formula & system & functional & remark & harmonic band position averaged over modes with intensities as weights [cm-1] \\
\hline
α-cristobalite SiO$_2$(101) slab bearing 4.9 single silanols (≡Si-OH) per square nanometer of surface & band of the Si-O stretch of OH bonded to Si (mixed with the motion of the slab's own bonds; bend of OH bonded to Si; the higher in wavenumber of 2 such; 2 modes per cell) at the reacting site before the step O-MoCl4* + BEt3 → O-MoEtCl3* + BEt2Cl (earlier: MoCl5 binds at O-H and loses Cl as HCl), 1.6 nm² cell & rev-vdW-DF2 & such values missed their lab check in r2SCAN+rVV10 & 948 \\